Simulation summary

formula  system  functional  remark  result
NF₃ on fluorinated r-TiO₂(110) with terminal and bridging F densities of 5.2 and 5.2 nm⁻²  0.87 intact molecules per nm²  ωB97M-V//r²SCAN+rVV10  not checked against measurements; depends on the slab's thickness; the surface is metastable, as it has a lower form  adsorption energy (negative if bound) -0.19 eV
monatomic N adsorbed on bare (100)-oriented silicon with p(2×2) dimer buckling  areal density of adsorbates: 0.85 nm⁻²  ωB97M-V//r²SCAN+rVV10  the same calculation in r2SCAN+rVV10 missed its lab check  adsorption energy (negative if bound) -5.13 eV; adsorption energy (against half a free N2 molecule) -0.13 eV
AlH₂(N,N'-dimethylacetamidinate) adsorbed on Ni(111)  Me-amd: N,N'-dimethylacetamidinate  r²SCAN+rVV10//rev-vdW-DF2  the same calculation in rev-vdW-DF2 missed its lab check; some starts fell apart, so it may be short-lived  adsorption energy (negative if bound) -2.43 eV; formation energy (against Al(s), CH4(g), NH3(g) and H2(g)) 2.32 eV
AlCl₃ on the rutile SnO₂ (110) surface, bare  0.78 intact molecules per nm²  HSE06-D3//r²SCAN+rVV10  not checked against measurements; partly dissociated, with a bond stretched by over 18%; depends on the slab's thickness; counts from the monomer, though the vapour can be largely dimers  adsorption energy (negative if bound) -3.59 eV
RuO₄ on a suspended single layer of MoS₂  0.72 intact molecules per nm²  RPA@PBEsol//r²SCAN+rVV10  not checked against measurements  adsorption energy (negative if bound) -0.29 eV
AlMe2Cl adsorbed on bare InP(110)  coverage 0.68 per nm², intact  RPBE-D3//r²SCAN+rVV10  the same calculation in r2SCAN+rVV10 missed its lab check; counts from the monomer, though the vapour can be largely dimers  adsorption energy (negative if bound) -1.52 eV
AlMe3 adsorbed on 4H-SiC(0001), with one OH on each top Si atom  1.02 intact molecules per nm²  HSE06-D3//r²SCAN+rVV10  not checked against measurements; an idealized termination; counts from the monomer, though the vapour can be largely dimers  adsorption energy (negative if bound) -0.82 eV
HfCl₄ precursor or reactant on a fluorinated α-Al₂O₃(0001) surface with 15.3 bridging fluorine atoms per nm²  0.73 intact molecules per nm²  ωB97M-V//r²SCAN+rVV10  not checked against measurements  adsorption energy (negative if bound) -0.39 eV